{"formula": "Hg2Mg2Se3Te", "sg": "P3m1", "xc": "SevenNet-l3i5 (machine-learned potential)", "mean atomic volume [Å3/atom]": 30.7}
{"formula": "ZrY2N3", "sg": "P-3m1", "case": "8 GPa", "xc": "LDA", "DOS within ~0.2 eV of EF [states/eV per atom]": 0.181}